Calculated properties

ZrMg$_{4}$N$_{4}$ (P$\bar{1}$) was studied in r2SCAN, where its second-order elastic constant C$_{24}$ equals -8.0 GPa, its second-order elastic constant C$_{25}$ equals 3.4 GPa, its second-order elastic constant C$_{26}$ equals -14.8 GPa, its second-order elastic constant C$_{34}$ equals 11.5 GPa, its second-order elastic constant C$_{35}$ equals 11.6 GPa and its second-order elastic constant C$_{36}$ equals 29.5 GPa. CrCuCaS$_{3}$ (P2$_{1}$/m) was studied in r2SCAN, where its nearest-neighbour bond length d(Cu–S) equals 2.27 Å, its nearest-neighbour bond length d(Cr–S) equals 2.41 Å and its nearest-neighbour bond length d(Ca–S) equals 2.86 Å. Within r2SCAN+rVV10, CuBa$_{2}$Sb$_{2}$ (C2/m) is found to have a nearest-neighbour bond length d(Cu–Sb) of 2.57 Å and a nearest-neighbour bond length d(Ba–Sb) of 3.50 Å. Experimentally, SiO2 (C2/c) has a refractive index of 1.599 (coesite, monoclinic, at 589 nm) and a size of the birefringence of 0.01 (coesite, single crystal, at 589 nm). Experimentally, SiO2 (α-quartz, P3121) has an electronic permittivity of 2.4. Within r2SCAN shifted to the HSE06 gap, coesite (SiO$_{2}$) is found to have a long-wavelength index of refraction of 1.57, an electronic contribution to the dielectric constant of 2.46, an optical constant n at 589 nm of 1.58, a static electronic birefringence of 0.004, an optical anisotropy Δn (589 nm) of 0.004 and a V-number of 93.